Calculated properties

| formula | system | theory | remark | initial-state In 1s core-level binding energy shift relative to the In average in the defect-free film [eV] | In 1s binding energy shift in the initial-state approximation, relative to the same atom without the defect [eV] |
|---|---|---|---|---|---|
| amorphous InGaZnO4 (cooled at 3 K/ps) | In atom (bonded to 5 O; 3.86 Å from the defect) at an O vacancy (charge +2; the missing O was bonded to 1 In, 1 Ga and 2 Zn; nearest metals Zn at 1.8 Å, Zn at 1.8 Å, Ga at 2.7 Å, In at 3.0 Å and Zn at 3.0 Å) | r²SCAN | not checked against measurements; a learned potential made the glass; includes a lasting rearrangement of the glass; without the cell's charged background, about 0.2 eV higher per unit of positive charge; with the core hole its sign may differ | 0.33 | 0.40 |